{"compound": "single Mo atom on freestanding pristine monolayer 1H-NbS2", "system": "as-landed position, N_sheet = 48 with PBC", "method": "rev-vdW-DF2", "work function (on the atom's side) [eV]": 5.57}
{"compound": "CLa3Tl", "space_group": "Pm-3m, cubic", "system": "crystal structure from r2SCAN", "method": "PBEsol + Boltzmann transport with a constant relaxation time", "remark": "the same calculation in r2SCAN missed its lab check on Hall coefficients for a constant mean free path", "ordinary weak-field Hall coefficient at 295 K (negative if electron-like) [×10⁻¹⁰ m³/C]": 7.85}
{"compound": "freestanding (001)-oriented ZrO2 thin film 6 cation layers thick, cut from the ferroelectric orthorhombic Pca2_1 phase", "system": "polar along c, 1 O removed from each face per 27 Å² cell and 2 Cl added per O removed, polarity labels refer to the as-cut slab", "method": "r²SCAN+rVV10", "remark": "not checked against measurements; the film left that phase as it relaxed, and what it became depends on the search", "change from the bulk in the spacing between cation layers 1 and 2 (counted from the polarization's positive face) [%]": -7.1, "change from the bulk in the spacing between cation layers 2 and 3 (counted from the polarization's positive face) [%]": 6.6, "change from the bulk in the spacing between cation layers 3 and 4 (counted from the polarization's positive face) [%]": -7.2, "change from the bulk in the spacing between cation layers 4 and 5 (counted from the polarization's positive face) [%]": 6.6, "change from the bulk in the spacing between cation layers 5 and 6 (counted from the polarization's positive face) [%]": -7.1}
{"compound": "R3m-phase InGaZnO4 doped on the In site at Zr/(Zr + In) = 11.1 at.% (1.4×10²¹ Zr atoms/cm³)", "system": "Ga and Zn on separate crystal planes, periodically arranged neutral dopants, cell fixed to the undoped r2SCAN one, spin-orbit interaction omitted", "method": "TASK on r²SCAN geometries", "remark": "the same calculation in HSE06 missed its lab check", "computed change in the band gap on doping (between the host-like band edges) [eV]": 0.040}
{"compound": "slab of AlN(10-10) with one OH adsorbed at each top-layer Al site and one H at each top-layer N site", "system": "etch step *Al + *OH + HBr(g) → *Al-Br + H2O(g) (HBr turning OH into H2O), cell area 0.93 nm²", "method": "r²SCAN+rVV10", "remark": "the saddle covers only a later part of the step; the surface is metastable, as it has a lower form; so low a frequency is only rough", "lower bound on the transition state's imaginary frequency [cm-1]": 122}
{"compound": "H-terminated Si(100)-(2×1) (one H per dimer atom)", "system": "band of the antisymmetric deformation of CH3 bonded to N (8 modes per cell) at the reacting site after the step Si-H* + HfCp(NMe2)3 → Si-Hf(C5H5)(NMe2)2* + HNMe2, 1.2 nm² surface cell", "method": "r²SCAN+rVV10", "remark": "the product may have lower forms", "harmonic wavenumber of the band's lowest mode [cm-1]": 1432, "harmonic wavenumber of the band's highest mode [cm-1]": 1501, "harmonic wavenumber (as seen by a field normal to the surface) [cm-1]": 1483, "harmonic wavenumber (as seen by a field parallel to the surface) [cm-1]": 1472}
{"compound": "the aqueous cleavage of the Si-Ge bond of SiH2(OH)-Ge(SiH3)3 (a cluster model of SiGe) by HF2⁻", "system": "3 further explicit waters, etchant at 1 mol/L, associative path", "method": "ωB97M-V/SMD//B3LYP-D4", "remark": "this method missed its lab check; in ωB97M-V/SMD it lies below a neighboring minimum, so is no barrier from that side; the vibrations don't confirm a saddle", "Gibbs energy of the second transition state relative to the separated reactants (Si-Ge breaks, 25 °C) [kJ/mol]": 21.8}
{"compound": "V_O in amorphous In-Ga-Zn-O (In:Ga:Zn = 2:1:2 at. ratio)", "method": "HSE06 (relaxed in HSE06)", "remark": "a learned potential made the glass; probably too shallow; leaves out levels buried in the valence band; some of its traps are shallow in r2SCAN, and may ionise in a larger cell", "standard deviation over sites of the filled Kohn-Sham defect level (charge 0) [eV]": 0.30}